Calculated properties

r2SCAN+rVV10 gives a (102)-oriented CdIn$_2$SnAs$_4$ surface (I$\bar{4}$2m) a γ$_{surf}$ of 0.7 J/m2.
r2SCAN predicts that the (1 1 0) surface of cubic lithium copper iron selenide (LiCuFe3Se4) (No. 215) (remark: may be polar) has a γ$_{surf}$ of 0.4 J/m2.
r2SCAN+rVV10 gives a (101)-oriented NbVSe$_6$ surface (Pm) a γ$_{surf}$ of 0.2 J/m2.
r2SCAN+rVV10 predicts that the (114) surface of AgCuZnGeTe4 (I-4) has a γ$_{surf}$ of 0.5 J/m2.
r2SCAN predicts that a (131)-oriented MgScZrN$_3$ surface (C2/m) has a γ$_{surf}$ of 1.3 J/m2.
r2SCAN predicts that a (110)-oriented LiGaGeSiN$_4$ surface (Pc) (remark: may be polar) has a γ$_{surf}$ of 1.9 J/m2.
r2SCAN predicts that a (100)-oriented Zn$_2$SiO$_4$-III surface has a γ$_{surf}$ of 1.0 J/m2.
r2SCAN predicts that a (10$\bar{1}$2)-oriented NbV$_3$Cr$_4$Al$_4$ surface (P$\bar{3}$m1) has a γ$_{surf}$ of 2.2 J/m2.
r2SCAN+rVV10 predicts that a (031)-oriented Cs$_2$Ba$_3$Bi$_4$ surface (Pnma) has a γ$_{surf}$ of 0.6 J/m2.
r2SCAN gives a (110)-oriented ThCo$_2$ surface (I4$_1$/amd) a γ$_{surf}$ of 1.6 J/m2.
r2SCAN+rVV10 predicts that a (0001)-oriented AcMgAgSb$_2$ surface (P3m1) (remark: may be polar) has a γ$_{surf}$ of 0.7 J/m2.
r2SCAN gives a (10$\bar{1}$3)-oriented WZ AlAs surface a γ$_{surf}$ of 1.0 J/m2.
r2SCAN predicts that a (107)-oriented Mn$_2$Pd$_2$Al surface (I4/mmm) has a γ$_{surf}$ of 1.7 J/m2.
r2SCAN+rVV10 gives the (101) surface of Cu2BeGeSe4 (I-4) a γ$_{surf}$ of 0.6 J/m2.
r2SCAN predicts that a (001)-oriented ordered Hf$_{0.5}$Zr$_{0.5}$O$_2$ surface (P$\bar{4}$m2) has a γ$_{surf}$ of 1.4 J/m2.
r2SCAN predicts that the (101) surface of La2MgGeO6 (P-1) has a γ$_{surf}$ of 1.3 J/m2.
r2SCAN gives the (001) surface of LaO(OH) (P21/m) a γ$_{surf}$ of 0.4 J/m2.
r2SCAN+rVV10 gives a (321)-oriented SrTe surface (I$\bar{4}$3m) a γ$_{surf}$ of 0.5 J/m2.
r2SCAN gives the (210) surface of NbV5Au2 (P-4m2) a γ$_{surf}$ of 2.3 J/m2.
r2SCAN+rVV10 gives the (110) surface of Na2SrSnSe4 (I-42m) a γ$_{surf}$ of 0.4 J/m2.
r2SCAN gives the (111) surface of LaYO3 (Ibca) a γ$_{surf}$ of 0.8 J/m2.
r2SCAN gives a (21$\bar{3}$0)-oriented Co$_5$Ni surface (P$\bar{6}$2m) a γ$_{surf}$ of 2.5 J/m2.
r2SCAN predicts that the (100) surface of CoNi6Ga (P4/mmm) has a γ$_{surf}$ of 2.2 J/m2.
r2SCAN gives the (01-15) surface of CoAuO2 (R-3m) (no spin) a γ$_{surf}$ of 1.5 J/m2.